Computed values

compound  system  method  result
transition state of the gas-phase reaction Hf(CH3)2Cp2 + cyclo[NHSiH2NHSiH2] → Hf(cyclo[NSiH2NHSiH2])(CH3)2Cp + CpH  singlet path; second reactant: a molecular model of a silazane ring of two Si; surface modeled: silicon nitride  ωB97X-D3(BJ)  magnitude of the imaginary frequency 1258 cm-1; total Hirshfeld charge on the first reactant's atoms 0.06 e
TS of the protolysis Rh(CH2CHCH2)(CO)2(g) + HCOOH(g) → Rh(HCOO)(CO)2(g) + CH3CHCH2(g)  singlet path  ωB97X-D3(BJ)  magnitude of the imaginary frequency 1458 cm-1; total Hirshfeld charge on the first reactant's atoms 0.09 e
transition state of the gas-phase reaction CoCp(CO) + Si(OH)(CH3)(OSiH3)2 → CoH(OSi(CH3)(OSiH3)2)Cp(CO)  triplet path; second reactant: a molecular model of a silanol beside a methyl; surface modeled: a low-k organosilicate  ωB97X-D3(BJ)  magnitude of the imaginary frequency 948 cm-1; total Hirshfeld charge on the first reactant's atoms 0.26 e; net spin population on the first reactant's atoms 2.03
transition state of the gas-phase protolysis Mo(CH2CHCH2)Cp(CO)2 + HCl → MoCpCl(CO)2 + CH3CHCH2  singlet path, step 1 of 2  ωB97X-D3(BJ)  magnitude of the imaginary frequency 466 cm-1; Mo-H distance (additional bond between the two reactants) 2.14 Å; Mo-H Mayer bond order (additional bond between the two reactants) 0.19; total Hirshfeld charge on the first reactant's atoms 0.47 e